{"formula": "amorphous indium zinc oxide with an atomic In:Zn ratio of 1:3", "case": "Zn atom (bonded to 4 O at 1.95 to 2.03 Å), pristine, quenched model 5", "xc": "r²SCAN with semicore states", "remark": "such values missed their lab check; a learned potential made the glass; the sign means little, as η is near 1", "⁶⁷Zn quadrupolar coupling constant C_Q [MHz]": 13.8}
{"formula": "amorphous oxide with a metal composition of In:Ga:Zn = 2:1:1", "case": "Zn atom (neighbours O at 1.98, 2.02, 2.06 and 2.19 Å; H at 1.85 Å; nearest metal Ga at 2.87 Å; 1.75 Å from the defect) at an O vacancy holding two H (charge 0; as two H on metals; the missing O was bonded to 1 In, 2 Ga and 1 Zn; nearest metals Ga at 1.7 Å, Zn at 1.8 Å, In at 2.2 Å, Ga at 3.1 Å and In at 3.7 Å)", "xc": "LAK on r²SCAN geometries", "remark": "such values missed their lab check; a learned potential made the glass", "⁶⁷Zn quadrupolar coupling constant C_Q [MHz]": 20.5, "electric field gradient asymmetry parameter": 0.66}
{"formula": "amorphous oxide with a metal composition of In:Ga:Zn = 5:1:6", "case": "Zn atom (bonded to 5 O; to 6 O without the defect; 3.53 Å from the defect) at an O vacancy (charge +2; the missing O was bonded to 1 In, 1 Ga and 2 Zn; nearest metals Zn at 1.9 Å, Zn at 2.2 Å, Ga at 2.4 Å, In at 2.6 Å and Zn at 3.1 Å)", "xc": "HSE06 on r²SCAN geometries", "remark": "such values missed their lab check; a learned potential made the glass", "⁶⁷Zn quadrupolar coupling constant C_Q [MHz]": 21.2}
{"formula": "amorphous gallium zinc oxide with an atomic Ga:Zn ratio of 1:1", "case": "Zn atom (bonded to 4 O at 1.94 to 2.02 Å) (the lower in coupling of 2 such), pristine, quenched model 5", "xc": "LAK on r²SCAN geometries", "remark": "such values missed their lab check; a learned potential made the glass", "⁶⁷Zn quadrupolar coupling constant C_Q [MHz]": 16.5}
{"formula": "amorphous indium zinc oxide with an atomic In:Zn ratio of 1:5", "case": "Zn atom (bonded to 3 O and 1 H; to 4 O without the defect; 1.76 Å from the defect) at an O vacancy holding two H (charge +2; as one H on metal and a hydroxyl; the missing O was bonded to 2 In and 2 Zn; nearest metals Zn at 1.9 Å, Zn at 1.9 Å, In at 2.6 Å, In at 2.9 Å and Zn at 3.3 Å)", "xc": "HSE06 on r²SCAN geometries", "remark": "such values missed their lab check; a learned potential made the glass", "⁶⁷Zn quadrupolar coupling constant C_Q [MHz]": 22.3}
{"formula": "amorphous In-Ga-Zn oxide (In:Ga:Zn = 1:1:2)", "case": "Zn atom (bonded to 4 O; 3.31 Å from the defect) at an O vacancy with one H 3.4 Å away (charge -1; as H on metal; the missing O was bonded to 1 Ga and 3 Zn; the metals nearest to the vacant site are Zn at 1.5 Å, Ga at 1.6 Å, Zn at 2.8 Å, Zn at 3.3 Å and Zn at 3.4 Å)", "xc": "HSE06 on r²SCAN geometries", "remark": "such values missed their lab check; a learned potential made the glass; metals trap two of the electrons, and in HSE06 such forms are almost never as stable as charge +1", "⁶⁷Zn quadrupolar coupling constant C_Q [MHz]": 23.4}
{"formula": "amorphous gallium zinc oxide with an atomic Ga:Zn ratio of 1:5", "case": "Zn atom (with a share of the trapped electrons; neighbours O at 1.93 and 1.96 Å; H at 2.05 Å; nearest metal Zn at 2.35 Å; 1.82 Å from the defect) at an O vacancy with one H 2.6 Å away (charge -1; as H on metal; the missing O was bonded to 1 Ga and 2 Zn; the metals nearest to the vacant site are Zn at 1.4 Å, Zn at 1.5 Å, Zn at 1.8 Å, Ga at 2.5 Å and Zn at 2.9 Å)", "xc": "LAK on r²SCAN geometries", "remark": "such values missed their lab check; a learned potential made the glass; it may ionize in a larger cell; metals trap two of the electrons, and in HSE06 such forms are almost never as stable as charge +1", "⁶⁷Zn quadrupolar coupling constant C_Q [MHz]": 30.7, "electric field gradient asymmetry parameter": 0.45}
{"formula": "amorphous oxide with a metal composition of In:Ga:Zn = 2:3:1", "case": "Zn atom (bonded to 5 O; 3.74 Å from the defect) at interstitial H (charge -1; as H on metal; nearest metals Ga at 1.5 Å, Ga at 2.5 Å, Ga at 2.7 Å, In at 2.9 Å and In at 3.2 Å)", "xc": "HSE06 on r²SCAN geometries", "remark": "such values missed their lab check; a learned potential made the glass; usually not the lowest form at this charge", "⁶⁷Zn quadrupolar coupling constant C_Q [MHz]": 23.2}
{"formula": "amorphous In-Zn oxide (In:Zn = 2:1)", "case": "Zn atom (bonded to 4 O; 3.99 Å from the defect) at an O vacancy holding one H (charge -1; as H on metal; the missing O was bonded to 4 In; nearest metals In at 2.0 Å, In at 2.2 Å, In at 2.3 Å, In at 2.6 Å and Zn at 3.5 Å)", "xc": "LAK on r²SCAN geometries", "remark": "such values missed their lab check; a learned potential made the glass; it may ionize in a larger cell; metals trap two of the electrons, and in HSE06 such forms are almost never as stable as charge +1", "⁶⁷Zn quadrupolar coupling constant C_Q [MHz]": 15.1}
{"formula": "amorphous gallium zinc oxide with an atomic Ga:Zn ratio of 1:2", "case": "Zn atom (bonded to 4 O; 3.19 Å from the defect) at interstitial H (charge +1; as a hydroxyl; nearest metals Zn at 2.4 Å, Zn at 2.5 Å, Zn at 2.6 Å, Zn at 3.2 Å and Zn at 3.2 Å)", "xc": "HSE06 on r²SCAN geometries", "remark": "such values missed their lab check; a learned potential made the glass", "⁶⁷Zn quadrupolar coupling constant C_Q [MHz]": 21.1}
{"formula": "amorphous In-Zn oxide (In:Zn = 1:2)", "case": "Zn atom (neighbours O at 1.89, 1.92, 1.99 and 2.03 Å; nearest metal Zn at 2.68 Å; 2.38 Å from the defect) at interstitial H (charge +1; as a hydroxyl; nearest metals Zn at 2.4 Å, Zn at 2.4 Å, Zn at 2.5 Å, Zn at 2.6 Å and In at 2.6 Å)", "xc": "LAK on r²SCAN geometries", "remark": "such values missed their lab check; a learned potential made the glass", "⁶⁷Zn quadrupolar coupling constant C_Q [MHz]": -21.8, "electric field gradient asymmetry parameter": 0.79}
{"formula": "amorphous indium zinc oxide with an atomic In:Zn ratio of 5:1", "case": "Zn atom (bonded to 4 O; 3.73 Å from the defect) at an O vacancy holding one H (charge -1; as H on metal; the missing O was bonded to 4 In; nearest metals In at 1.9 Å, In at 2.0 Å, In at 2.3 Å, In at 2.9 Å and Zn at 3.7 Å)", "xc": "r²SCAN", "remark": "such values missed their lab check; a learned potential made the glass; it may ionize in a larger cell; metals trap two of the electrons, and in HSE06 such forms are almost never as stable as charge +1", "⁶⁷Zn quadrupolar coupling constant C_Q [MHz]": -18.7, "electric field gradient asymmetry parameter": 0.41}